## CdSnAsP [I212121]
HSE06 results
remark: doubtful: it includes the strain energy of another functional's geometry
energy of mixing from CdSnAs2 and CdSnP2 in the I-42d structure: 4.972 meV/atom